Simulation summary

* MnNi4 (Cmmm), (100) surface: DFT-r2SCAN specific surface energy 2.5 J m⁻²
* CaFe3Si4O12 (C2): the RPA on the spins' coupling (on r2SCAN+U's orbitals) (remark: too small to rank the orders) FM stabilisation energy in the random-phase approximation (RPA) -1 meV per magnetic atom
* Hf3Fe2Si3 (Cmcm): DFT-r2SCAN formation energy per atom -0.7 eV/atom
* Pd2Se3 (R-3m): optB86b-vdW mass per unit volume 7.63 g/cm^3, signed distance to the hull of all other phases (positive above) 26 meV atom⁻¹, DOS at the Fermi level 0.34 per eV per atom
* Cu2GaAlS4 (I-4): r2SCAN, harmonic lowest optical phonon frequency ω_opt(Γ) in r2SCAN (< 0 if imaginary) 83 cm^-1, highest Γ-point phonon frequency without LO-TO splitting (r2SCAN) 437 cm^-1, softest cell-doubling zone-boundary phonon in r2SCAN (imaginary frequencies given as negative) 68 cm^-1, r²SCAN minimum phonon frequency (negative if imaginary, otherwise set to 0) 0 cm^-1, highest r2SCAN phonon frequency 469 cm^-1, average phonon frequency ⟨ω⟩ calculated with r2SCAN 235 cm^-1
* chalcopyrite lithium selenoindate: AFQMC on the volume (with the RPA's size correction) bulk modulus from auxiliary-field quantum Monte Carlo 36.9 GPa, AFQMC equilibrium volume 25.63 Å³/atom, auxiliary-field quantum Monte Carlo correction to the volume -2.7 %
* Tl2HgSiSe4 (I-42m), (110) face: DFT-r2SCAN (remark: may be polar) specific surface energy 0.5 J m⁻²
* CeCo4B4-type YRh4B4: DFT-r2SCAN total magnetic moment per atom 0.0 μB/atom
* Mn2SbO2(PO4) (Pnma): DFT-HSE06 spin-alignment-induced bandgap narrowing in HSE06 0.29 eV, FM-state bandgap (HSE06) 3.48 eV
* Ba2Cr2Ti4O13 (C2/m): r2SCAN+U shear modulus μ 75 GPa, Young's modulus of elasticity 192 GPa
* Pt2ThO6 (P-31m), without spin polarization: DFT-r2SCAN cell volume per atom 13 Å³/atom
* TiV2O4 (Cmmm), start: HSE06: G0W0@HSE06 G₀W₀(HSE06) fundamental gap 1.31 eV, smallest same-spin direct gap from G0W0 on top of HSE06 1.34 eV, spin splitting of the conduction band edge (HSE06+G0W0) 0.00 eV, VBM exchange splitting ΔEex (G₀W₀/HSE06) 0.00 eV
* AlSiSe (R-3m): DFT-HSE06 theoretical bandgap 1.9 eV
* Fe2CoGe (F-43m): DFT-r2SCAN theoretical bandgap 0.0 eV
* ZrNiSi2 (Cmcm): DFT-r2SCAN incompressibility 169 GPa
* Te2Se (P6_3mc): vdW-DF-cx formation energy per atom 0.0 eV/atom